DFT results

GGA-PBEsol gives La2ZnO2 (space group I4/mmm, No. 139) a bulk modulus of 57 GPa.
MACE-MPA-0 (machine-learned potential) predicts that Ni5Pb (space group R32, No. 155) has a shear modulus (Hill average) of 48.25 GPa, a Young's modulus (Hill average) of 131.0 GPa, an elastic constant C11 of 223.6 GPa, an elastic constant C12 of 133.7 GPa, an elastic constant C13 of 104.8 GPa and an elastic constant C33 of 245.6 GPa.
HSE predicts that BaCN2 (space group R-3m, No. 166) (+0.5% (0001) biaxial strain) has a computed band gap of 4.00 eV.
GGA-PBEsol gives Al5As3Se3 (space group Pmm2, No. 25) a mean electron mass of 0.30 electron masses.